DFT results

orthorhombic KHgBi [Pnma, orthorhombic]
functional: DFT (LDA)
formation energy per atom: -0.4 eV per atom

rhombohedral La2Al2Si3 [R-3m, rhombohedral]
functional: DFT (r2SCAN)
magnetic moment: 0.0 μB/atom

monoclinic Sr2HgWO6 [P2_1/c, monoclinic]
functional: DFT (r2SCAN)
density: 7.67 g cm⁻³
decomposition energy ΔEd (compound minus competing phases): 71 meV per atom
cohesive energy (E_coh): 5.31 eV per atom

K2BeS2 [Ibam]
functional: hybrid DFT (HSE06)
theoretical bandgap: 4.3 eV

rhombohedral AlSiSe [R-3m, rhombohedral]
functional: hybrid DFT (HSE06)
theoretical bandgap: 1.8 eV

tetragonal Ag2BaGeS4 [I-42m, tetragonal]
functional: DFT (r2SCAN)
optical dielectric constant calculated with r2SCAN: 6.01

perovskite SrHfS3 [Pnma]
functional: hybrid DFT (HSE06)
theoretical minimum direct band gap: 2.32 eV

trigonal K2Mg2Si2O7 [P-31m, trigonal]
functional: DFT (r2SCAN)
magnetic moment: 0.0 μB/atom